r²SCAN+rVV10 gives rhombohedral As2Cd2Se2Sr3 (R-3m) a modulus of rigidity of 32 GPa and an E of 79 GPa. r2SCAN gives cubic Mn2Nd2O7 (Fd-3m) a modulus of rigidity of 106 GPa and an E of 269 GPa. r2SCAN predicts that monoclinic Lu2Si4Ta2Ti (P21) has a modulus of rigidity of 103 GPa and an E of 253 GPa. r²SCAN+rVV10 gives orthorhombic BaHf3Sb4 (Fmmm) a modulus of rigidity of 37 GPa and an E of 92 GPa. r²SCAN+rVV10 predicts that tetragonal ClMgSbSr (P4/nmm) has a modulus of rigidity of 22 GPa and an E of 56 GPa. r2SCAN gives rhombohedral CsPd3 (R-3) a modulus of rigidity of 11 GPa and an E of 30 GPa. r2SCAN predicts that orthorhombic GeO3Rb2 (Cmc21) has a modulus of rigidity of 13 GPa and an E of 35 GPa. r2SCAN predicts that rhombohedral BaCaIN (R3m) has a modulus of rigidity of 22 GPa and an E of 57 GPa.